Calculated properties

Formula & Symmetry & Functional & Remark & Result \\
\hline
GaTi3C2 MAX phase & - & r2SCAN with spin–orbit coupling & The undoped crystal's own electrons and holes change the coefficient by 10 μV/K or more up to 10²¹ per cm³ at 300 K, up to 10²¹ at 600 K and up to 10²¹ at 900 K, and the second set's often at heavier doping and lower temperature too. Those values hang on the overlap, and on giving electrons and holes the same relaxation time. r2SCAN can close a real gap. HSE06 gives these bands no gap & undoped c-axis Seebeck coefficient at 300 K 11 μV K⁻¹; undoped c-axis Seebeck coefficient at 600 K 8 μV K⁻¹; undoped c-axis Seebeck coefficient at 900 K 0 μV K⁻¹ \\
rhombohedral bismuth selenide & R-3m & r2SCAN with spin–orbit coupling & The undoped crystal's own electrons and holes change the coefficient by 10 μV/K or more up to 10¹⁸ per cm³ at 300 K, up to 10¹⁹ at 600 K and up to 10²⁰ at 900 K, and the second set's often at heavier doping and lower temperature too. Those values, of which some even have their sign reversed, hang on the gap, and on giving electrons and holes the same relaxation time. r2SCAN usually makes a gap too narrow. HSE06 gives these bands a gap of 0.09 eV & thermopower S (undoped, a direction, 600 K) -56 μV K⁻¹; thermopower S (undoped, a direction, 900 K) -47 μV K⁻¹; undoped c-axis Seebeck coefficient at 300 K 17 μV K⁻¹; undoped c-axis Seebeck coefficient at 600 K 138 μV K⁻¹ \\
Ta2LaSrO3N3 & P1 & HSE06 with spin–orbit coupling & - & S (undoped, highest-σ direction, 900 K) -449 μV K⁻¹; Seebeck coefficient α without doping (second most conductive axis, T = 900 K) -1161 μV K⁻¹; thermopower S at 900 K (undoped, direction of third-highest electrical conductivity) 578 μV K⁻¹ \\
Bi3AsS6 & P21/m & r2SCAN with spin–orbit coupling & The undoped crystal's own electrons and holes change the coefficient by 10 μV/K or more up to 10¹⁸ per cm³ at 600 K and up to 10²⁰ at 900 K, and the second set's often at heavier doping and lower temperature too. Those values, of which some even have their sign reversed, hang on the gap, and on giving electrons and holes the same relaxation time. r2SCAN usually makes a gap too narrow. HSE06 gives these bands a gap of 0.95 eV & thermopower S at 300 K (undoped, direction of third-highest electrical conductivity) -20 μV K⁻¹ \\
Mo2WTe4Se2 & P3m1 & r2SCAN with spin–orbit coupling & The undoped crystal's own electrons and holes change the coefficient by 10 μV/K or more up to 10¹⁹ per cm³ at 600 K and up to 10²⁰ at 900 K, and the second set's often at heavier doping and lower temperature too. Those values, of which some even have their sign reversed, hang on the gap, and on giving electrons and holes the same relaxation time. r2SCAN usually makes a gap too narrow. HSE06 gives these bands a gap of 0.71 eV & undoped c-axis Seebeck coefficient at 300 K 969 μV K⁻¹; undoped c-axis Seebeck coefficient at 900 K -523 μV K⁻¹ \\
ReP3 & Pnma & HSE06 with spin–orbit coupling & - & intrinsic Seebeck coefficient at 300 K 13 μV K⁻¹; intrinsic Seebeck coefficient at 600 K -20 μV K⁻¹; intrinsic Seebeck coefficient at 900 K -37 μV K⁻¹ \\
Ag5YBa2S6 & C2/m & r2SCAN with spin–orbit coupling & - & thermopower S at 900 K (undoped, direction of third-highest electrical conductivity) -32 μV K⁻¹ \\
BaAg2SnTeS3 & P1 & HSE06 with spin–orbit coupling & - & S (undoped, highest-σ direction, 600 K) -78 μV K⁻¹; Seebeck coefficient α without doping (second most conductive axis, T = 600 K) -133 μV K⁻¹ \\
ZnYGe & P6_3/mmc & HSE06 with spin–orbit coupling & - & thermopower S (undoped, a direction, 300 K) -9 μV K⁻¹ \\
VAg3Se2S2 & Cmm2 & HSE06 with spin–orbit coupling & The electrons are so heavy that they may hop rather than move in bands, which the calculation assumes & intrinsic Seebeck coefficient at 900 K 800 μV K⁻¹ \\
BeLiP & P4/nmm & HSE06 with spin–orbit coupling & - & intrinsic Seebeck coefficient at 900 K -35 μV K⁻¹ \\
vacancy-ordered double perovskite rubidium hexabromopalladate & - & HSE06 with spin–orbit coupling & - & intrinsic Seebeck coefficient at 600 K -582 μV K⁻¹; intrinsic Seebeck coefficient at 900 K -412 μV K⁻¹ \\
ZnGeAsP & R3m & HSE06 with spin–orbit coupling & - & thermopower S (undoped, a direction, 300 K) -37 μV K⁻¹; thermopower S (undoped, a direction, 600 K) -30 μV K⁻¹; thermopower S (undoped, a direction, 900 K) -49 μV K⁻¹; undoped c-axis Seebeck coefficient at 300 K -67 μV K⁻¹; undoped c-axis Seebeck coefficient at 600 K -69 μV K⁻¹; undoped c-axis Seebeck coefficient at 900 K -116 μV K⁻¹ \\
Mg2Ba2Sb3 & C2/m & HSE06 with spin–orbit coupling & - & thermopower S at 300 K (undoped, direction of third-highest electrical conductivity) 14 μV K⁻¹ \\
Ge4SiS6 & Cc & HSE06 with spin–orbit coupling & - & S (undoped, highest-σ direction, 900 K) -833 μV K⁻¹; Seebeck coefficient α without doping (second most conductive axis, T = 900 K) -243 μV K⁻¹; thermopower S at 900 K (undoped, direction of third-highest electrical conductivity) 222 μV K⁻¹ \\
Y6Ge3S14 & P3 & HSE06 with spin–orbit coupling & - & thermopower S (undoped, a direction, 900 K) -179 μV K⁻¹; undoped c-axis Seebeck coefficient at 900 K -1165 μV K⁻¹ \\
Ir3SmB2 & P6/mmm & HSE06 & - & thermopower S (undoped, a direction, 300 K) -2 μV K⁻¹; thermopower S (undoped, a direction, 600 K) -5 μV K⁻¹; thermopower S (undoped, a direction, 900 K) -8 μV K⁻¹; undoped c-axis Seebeck coefficient at 300 K -8 μV K⁻¹; undoped c-axis Seebeck coefficient at 600 K -14 μV K⁻¹; undoped c-axis Seebeck coefficient at 900 K -21 μV K⁻¹ \\
lead sesquioxide & Cmcm & r2SCAN with spin–orbit coupling & The undoped crystal's own electrons and holes change the coefficient by 10 μV/K or more up to 10¹⁸ per cm³ at 900 K, and the second set's often at heavier doping and lower temperature too. Those values hang on the gap, and on giving electrons and holes the same relaxation time. r2SCAN usually makes a gap too narrow. HSE06 gives these bands a gap of 1.86 eV & intrinsic Seebeck coefficient at 600 K -661 μV K⁻¹ \\
K3BP2 & C2/c & r2SCAN with spin–orbit coupling & - & intrinsic Seebeck coefficient at 900 K -665 μV K⁻¹ \\
IrTaO4 & I41md & r2SCAN with spin–orbit coupling & The undoped crystal's own electrons and holes change the coefficient by 10 μV/K or more up to 10¹⁸ per cm³ at 900 K, and the second set's often at heavier doping and lower temperature too. Those values hang on the gap, and on giving electrons and holes the same relaxation time. r2SCAN usually makes a gap too narrow. HSE06 gives these bands a gap of 2.34 eV & undoped c-axis Seebeck coefficient at 600 K 10 μV K⁻¹ \\
tungsten digermanide & Pnma & HSE06 with spin–orbit coupling & - & undoped c-axis Seebeck coefficient at 300 K -6 μV K⁻¹ \\
lead(II) oxide & Pnma & r2SCAN with spin–orbit coupling & - & thermopower S (undoped, a direction, 900 K) -492 μV K⁻¹; Seebeck coefficient along b at zero doping and T = 900 K -984 μV K⁻¹; undoped c-axis Seebeck coefficient at 900 K -985 μV K⁻¹ \\
Zn3InAlO6 & R3m & r2SCAN with spin–orbit coupling & - & intrinsic Seebeck coefficient at 900 K -855 μV K⁻¹ \\
TaPtS5 & Cmcm & r2SCAN with spin–orbit coupling & The undoped crystal's own electrons and holes change the coefficient by 10 μV/K or more up to 10²⁰ per cm³ at 300 K, up to 10²¹ at 600 K and up to 10²¹ at 900 K, and the second set's often at heavier doping and lower temperature too. Those values hang on the overlap, and on giving electrons and holes the same relaxation time. r2SCAN can close a real gap. HSE06 gives these bands no gap & intrinsic Seebeck coefficient at 600 K 6 μV K⁻¹; intrinsic Seebeck coefficient at 900 K 5 μV K⁻¹ \\